Computed values

4H-SiC [P63mc], P on C's site next to a vacancy of C, 4H polytype, charge +2, spin 1/2, on the quasi-cubic site of C and the quasi-cubic site of C, about C1 symmetry, nucleus: Si with 3 C at 1.84 to 1.88 Å, 3.23 Å from the atom with the most spin; r2SCAN on HSE06 geometries; net spin on the atom (in its Voronoi cell): 0.179 electrons
diamond cubic silicon [No. 227], substitutional C adjacent to substitutional Pt, charge -1, spin 1/2, about Cs symmetry, nucleus: Si with 4 Si at 2.35 to 2.37 Å, 6.02 Å from the atom with the most spin, mean of 2 alike; DD-PBE0 on HSE06 geometries; net spin on the atom (in its Voronoi cell): 0.029 electrons
baddeleyite-type hafnium oxide, Co atom occupying a Hf lattice site, charge -1, spin 2, about C1 symmetry, nucleus: Co with 5 O at 1.92 to 2.26 Å, part of the defect and with the most spin; r2SCAN on HSE06 geometries; net spin on the atom (in its Voronoi cell): 3.068 electrons
quartz (silica) [No. 154], B atom occupying a Si lattice site adjacent to a Mg atom occupying a Si lattice site, charge -2, spin 1/2, about C1 symmetry, nucleus: Si with 4 O at 1.59 to 1.64 Å, 3.73 Å from the atom with the most spin; r2SCAN on HSE06 geometries; net spin on the atom (in its Voronoi cell): 0.000 electrons